Computed values

Compound	Space group	System	Method	Electron affinity χ [eV]
mixed-valence perovskite AuCsBr3(100) slab	-	film thickness 7.6 Å	WC	5.06
Mg2SeI2	P-3m1	2D sheet, thickness of 3 layers	SCAN+rVV10	3.35